Calculated properties

* AlAuScLi [F-43m], Lu-for-Sc substitution, 1 out of 8: PET-OMat-S (machine-learned potential) energy of substitution 0.13 eV
* V2W2S7Se [P3m1], As-for-S substitution (site 6 of 7), 1 out of 21: MS-PBEl (remark: doubtful: it includes the strain energy of another functional's geometry) energy of substitution 1.83 eV
* B2 AlFe, Sn-for-Fe substitution, 1 out of 16: r²SCAN (remark: doubtful: the cells may be in different spin or electronic states, so their differences needn't come from the stated change) energy of substitution 0.40 eV
* MnLiBO3 [P-6], Zn-for-Li substitution, 1 out of 6: GGA-PBEsol (remark: not the ground state) energy of substitution 3.60 eV
* In7As5Sb2 [I-4m2], Pb-for-In substitution (site 4 of 4), 1 out of 14: r2SCAN+SOC (remark: doubtful: it includes the strain energy of another functional's geometry) energy of substitution 1.36 eV
* ZnBa2Si3 [Fmmm], Al-for-Zn substitution, 1 out of 4: r2SCAN-L (remark: doubtful: it includes the strain energy of another functional's geometry) energy of substitution 0.26 eV
* GaInCu2Te4 [I-42m], Cd-for-In substitution, 1 out of 4: SOGGA11 energy of substitution 0.05 eV
* Cd3SeTe2 [Cm], Bi substituting for Te (site 3 of 4), 1 in 12: HSE (remark: doubtful) energy of substitution 2.41 eV
* 6H-Ta2Ba4O9 [P63/m], Cd-for-Ta substitution, 1 out of 4: BLYP (remark: doubtful: it includes the strain energy of another functional's geometry) energy of substitution 12.31 eV
* AlTi [Pmma], Hf-for-Ti substitution (next to 6 Al and 6 Ti), 1 out of 16: vdW-DF3-opt2 (remark: doubtful: it includes the strain energy of another functional's geometry) energy of substitution 0.29 eV
* AlPt2MgBa [I-4m2], Pd-for-Pt substitution, 1 out of 10: HSE (remark: doubtful: it includes the strain energy of another functional's geometry) energy of substitution 0.48 eV
* Al2GaInN4 [P-42c], Ge-for-In substitution, 1 out of 4: r2SCAN+rVV10 energy of substitution 1.44 eV
* ZnSr2TeO6 [C2/m], In-for-Zn substitution, 1 out of 4: SevenNet-0+D3(BJ) (machine-learned potential) energy of substitution -0.21 eV
* Rh5Y4Mg [P4/mmm], Ti-for-Y substitution (14-fold site), 1 out of 16: PET-OMat-S (machine-learned potential) energy of substitution 0.38 eV
* Ca3Ni2Ga3 [P21/m], Hf substituting for Ca (9-fold site), 1 in 12: GGA-PBEsol energy of substitution 0.21 eV
* PdPtTe3S, Au-for-Pt substitution in a sheet, 1 out of 4: vdW-DF-cx (remark: doubtful: it includes the strain energy of another functional's geometry) energy of substitution 1.10 eV
* Hf3S4Se2, V substituting for Hf in a sheet, 1 in 12: r2SCAN+D3(BJ) energy of substitution 2.91 eV
* Ga5AuTi6 [Immm], Ta-for-Ti substitution (next to 2 Au, 6 Ga and 4 Ti), 1 out of 18: HSE (remark: doubtful: it includes the strain energy of another functional's geometry) energy of substitution 0.42 eV
* Bi2Na [Fd-3m], Sn-for-Bi substitution, 1 out of 16: r²SCAN (remark: doubtful) energy of substitution 0.40 eV
* Ga5Al2PAs6 [I-4m2], Te substituting for As (site 2 of 3), 1 in 12: r2SCAN+D3(BJ) (remark: doubtful) energy of substitution 1.48 eV
* Sc4AsS4 [I4/m], Ga-for-As substitution, 1 out of 4: DFT-LDA (remark: doubtful: it includes the strain energy of another functional's geometry) energy of substitution 2.09 eV
* Sn4Ge4SSe7 [Pm], Br-for-Se substitution (site 5 of 5), 1 out of 14: DFT-LDA (remark: doubtful: it includes the strain energy of another functional's geometry) energy of substitution -0.12 eV
* ZrPbK2Se4 [P2/m], P-for-Se substitution (6-fold site), 1 out of 16: r2SCAN+rVV10 (remark: doubtful: it includes the strain energy of another functional's geometry) energy of substitution 1.95 eV
* Sb2AsS2 [C2/m], Al-for-Sb substitution (3-fold site), 1 out of 12: HSE06+D3(BJ) (remark: doubtful: it includes the strain energy of another functional's geometry) energy of substitution -0.27 eV